[optPBE-vdW] rhombohedral Hg3ZnSe3Te (R3m, no. 160): formation energy from the elements = -0.23 eV atom⁻¹
[HSE06] Cs6AgAuO2 (P-6m2): formation energy from the elements = -0.63 eV atom⁻¹
[SevenNet-l3i5 (machine-learned potential)] rhombohedral RuIr4 (R-3m, no. 166): formation energy from the elements = -0.01 eV atom⁻¹
[r²SCAN] orthorhombic Sc7AlN8 (Cmmm, no. 65): formation energy from the elements = -2.05 eV atom⁻¹
[optB86b-vdW] tetragonal MgNbRh2 (P4/mmm, no. 123) (remark: doubtful: it includes the strain energy of another functional's geometry): formation energy from the elements = -0.46 eV atom⁻¹
[vdW-DF-C09] MgSc2GeO6 (R3) (remark: doubtful: it includes the strain energy of another functional's geometry): formation energy from the elements = -3.16 eV atom⁻¹
[r²SCAN] rhombohedral Mg2Zn3Se2Te3 (R3m, no. 160): formation energy from the elements = -0.86 eV atom⁻¹
[LDA] tetragonal ZnP2 (I4122, no. 98): formation energy from the elements = -0.17 eV atom⁻¹; vs lab value: ZnP2 (tetragonal, P41212): formation enthalpy -101.7 kJ/mol, or -0.3513 eV/atom (298 K)
[r2SCAN+D3(BJ)-ATM] Ba4Sn3GeO12 (P1) (remark: doubtful: it includes the strain energy of another functional's geometry): formation energy from the elements = -2.36 eV atom⁻¹
[PBEsol] BaSrPF (P4/nmm): formation energy from the elements = -1.99 eV atom⁻¹
[PET-MAD-S 1.6 (machine-learned potential)] rhombohedral GaAl6As5Sb2 (R3m, no. 160): formation energy from the elements = -0.46 eV atom⁻¹
[r²SCAN] rhombohedral LuCaPO (R-3m, no. 166): formation energy from the elements = -2.13 eV atom⁻¹
[OFR2] orthorhombic Hf4Ti4BiAsSb2 (Amm2, no. 38): formation energy from the elements = -0.52 eV atom⁻¹
[r2SCAN+D4] tetragonal BaAgO2 (P4/mmm, no. 123): formation energy from the elements = -1.65 eV atom⁻¹
[HSE06] Li2ZnSiSe2S2 (C2): formation energy from the elements = -1.06 eV atom⁻¹
[LDA] Ti4Ru3In (P4/mmm) (remark: doubtful: it includes the strain energy of another functional's geometry): formation energy from the elements = -0.51 eV atom⁻¹
[HSE06] monoclinic Sr2TiZrO6 (C2/m, no. 12): formation energy from the elements = -3.34 eV atom⁻¹
[r²SCAN] orthorhombic Ca2MgSe3 (Immm, no. 71): formation energy from the elements = -2.00 eV atom⁻¹
[PBEsol] orthorhombic Mg3HgO4 (Cmmm, no. 65): formation energy from the elements = -2.06 eV atom⁻¹
[MACE-MPA-0 (machine-learned potential)] orthorhombic CdHg2ZnTe4 (Amm2, no. 38): formation energy from the elements = -0.33 eV atom⁻¹
[PBEsol] tetragonal BeAg2TiS4 (I-42m, no. 121): formation energy from the elements = -0.71 eV atom⁻¹
[WC] NaK2AlF6 (Fm-3m): formation energy from the elements = -3.18 eV atom⁻¹
[LDA] Na4SSe (R-3m) (remark: doubtful: it includes the strain energy of another functional's geometry): formation energy from the elements = -1.11 eV atom⁻¹
[PBEsol] tetragonal CaMg2NSb (P4/mmm, no. 123): formation energy from the elements = -0.84 eV atom⁻¹
[PET-OMAD-S (machine-learned potential)] GaAlAsBi (P3m1): formation energy from the elements = -0.09 eV atom⁻¹
[PBEsol] orthorhombic Cs2CdS2 (Ibam, no. 72): formation energy from the elements = -1.04 eV atom⁻¹
[rev-vdW-DF2] tetragonal Ru2AgGa4 (I4/mmm, no. 139) (remark: doubtful: it includes the strain energy of another functional's geometry): formation energy from the elements = -0.07 eV atom⁻¹
[AM05] tetragonal AuMnSb (P4/nmm, no. 129) (remark: not the ground state): formation energy from the elements = 0.29 eV atom⁻¹
[r²SCAN] monoclinic Ti3VMo2Ru2N4 (C2, no. 5): formation energy from the elements = -0.75 eV atom⁻¹
[SCAN] Au2In2SnSb (R3m) (remark: doubtful: it includes the strain energy of another functional's geometry): formation energy from the elements = -0.23 eV atom⁻¹
[LDA] rhombohedral CdZn3Se3Te (R3m, no. 160): formation energy from the elements = -0.53 eV atom⁻¹
[SevenNet-l3i5+D3(BJ) (machine-learned potential)] HfP2O6F2 (P-3m1): formation energy from the elements = -2.81 eV atom⁻¹